- As₃Be₂Ge₂P [C2]: DFT-r2SCAN electronic permittivity by r2SCAN 10.75
- TaMnPt2 [I4/mmm], (102) surface: DFT-r2SCAN work function 4.09 eV
- Cd2SiO4 [R-3]: DFT-r2SCAN volume 14.2 Å³/atom
- KLiO [I4/mmm]: r2SCAN+rVV10 volume 19.4 Å³/atom
- NbFeAl [Amm2]: DFT-r2SCAN bulk modulus 160 GPa
- Ba₂Cu₂HfSe₅ [C2/m]: DFT-r2SCAN energy of formation -1.50 eV/atom
- Ta2Cr2C3 [C2/m]: DFT-r2SCAN largest atomic moment 1.32 μB, magnetisation 0.00 T, size of the spin polarisation at Fermi level 0.00 %, lead of parallel spins over the best other order -55 meV per magnetic atom
- Co₇Si₁₆Sn [Fm3̄m]: DFT-r2SCAN shear modulus 69 GPa, Young's modulus 183 GPa
- Er3Zn7Ga4 [C2/m]: DFT-r2SCAN mean energy of a set of vacancies 1.03 eV
- cubic magnesium peroxide, Mg-site Li (Li(Mg)): the study of a defect (r2SCAN, along one configuration coordinate) width of the defect's emission band at half its height, at 300 K 0.92 eV, defect's Huang-Rhys factor 14.9
- GaRu₄Zr₃ [P4/mmm]: DFT-PBEsol net moment 0.00 μB/atom
- NaMg4(AsO4)3 [I-42d]: r2SCAN+rVV10 bulk modulus 125 GPa